gaseous ZrCl2(OMe), name: dichloro(methoxo)zirconium
functional: ωB97X-D3(BJ)
r(Zr-Cl) (center to ligand): 2.359 Å
distance between Zr and O: 1.887 Å
Cl-Zr-Cl bond angle: 123 degrees
θ_Cl-Zr-O: 118 degrees

gaseous ZrCl(NH2)3, name: triamidochlorozirconium
functional: ωB97X-D3(BJ)
distance between Zr and Cl: 2.388 Å
r(Zr-N) (center to ligand): 2.029 Å
θ_min(Cl–Zr–N): 111 degrees
largest Cl–Zr–N bond angle: 112 degrees
N-Zr-N bond angle: 107 degrees

gaseous ZrCl3(NH2), name: amidotrichlorozirconium
functional: ωB97X-D3(BJ)
r(Zr-Cl) (center to ligand): 2.333 Å
distance between Zr and N: 1.992 Å
min ∠Cl-Zr-Cl: 109 degrees
θ_max(Cl–Zr–Cl): 114 degrees
θ_min(Cl–Zr–N): 107 degrees
largest Cl–Zr–N bond angle: 109 degrees

reaction intermediate of ZrCl4 + AlH3 → ZrHCl3 + AlH2Cl (ligand exchange, gas phase), singlet, with both the reactant and the product bonds
functional: ωB97X-D3(BJ)
Zr–Cl separation for the bond that undergoes scission in the reaction: 2.70 Å
MBO(Zr–Cl) for the bond broken during the reaction: 0.38
Al–H separation for the bond that undergoes scission in the reaction: 1.66 Å
MBO(Al–H) for the bond broken during the reaction: 0.60
separation of the zirconium and hydrogen atoms between which the reaction forms a bond: 2.11 Å
Mayer bond order (MBO) of the Zr–H bond created during the reaction: 0.34

post-reactive complex for ZrCl4 + SiHCl3 → Zr(SiCl3)Cl3 + HCl (silylation, gas phase), singlet state
functional: ωB97X-D3(BJ)
Zr–Cl separation for the bond that undergoes scission in the reaction: 2.81 Å
MBO(Zr–Cl) for the bond broken during the reaction: 0.34
H–Si separation for the bond that undergoes scission in the reaction: 2.85 Å
MBO(H–Si) for the bond broken during the reaction: 0.00
separation of the zirconium and silicon atoms between which the reaction forms a bond: 2.67 Å
Mayer bond order (MBO) of the Zr–Si bond created during the reaction: 0.74

the gas-phase protolysis ZrCl4 + HCOOH → Zr(HCOO)Cl3 + HCl
functional: ωB97X-D3(BJ)
Zr–Cl interatomic distance for the bond that reacts in the first reactant: 2.31 Å
Mayer bond order (MBO) of the reactive Zr–Cl bond in the first reactant: 1.12
first reactant's Hirshfeld charge on zirconium: 0.63 e
length of the hydrogen–oxygen bond that reacts in the second reactant: 0.97 Å
MBO of the reacting H–O bond in reactant 2: 0.95

gaseous ZrCl4
functional: PBE0-D3(BJ)
central-atom-to-ligand Zr-Cl distance: 2.316 Å
partial charge on the central Zr from IAO population analysis: 1.26 e
Bader charge of the central Zr atom: 2.37 e

the gas-phase ligand exchange ZrCl4 + SiH2I2 → ZrCl3I + SiH2ClI
functional: ωB97X-D3(BJ)
Zr–Cl interatomic distance for the bond that reacts in the first reactant: 2.31 Å
Mayer bond order (MBO) of the reactive Zr–Cl bond in the first reactant: 1.12
first reactant's Hirshfeld charge on zirconium: 0.63 e
length of the silicon–iodine bond that reacts in the second reactant: 2.41 Å
MBO of the reacting Si–I bond in reactant 2: 1.18
q_Hirshfeld(Si) in reactant 2: 0.24 e

gas-phase silylation reaction ZrCl4 + Si2H6 → Zr(SiH3)Cl3 + SiH3Cl
functional: ωB97X-D3(BJ)
Zr–Cl interatomic distance for the bond that reacts in the first reactant: 2.31 Å
Mayer bond order (MBO) of the reactive Zr–Cl bond in the first reactant: 1.12
first reactant's Hirshfeld charge on zirconium: 0.63 e
Si-Si bond length (reacting bond, second reactant): 2.33 Å
Si-Si Mayer bond order (reacting bond, second reactant): 0.95
partial atomic charge (Hirshfeld) on the reacting silicon of the second reactant: 0.2 e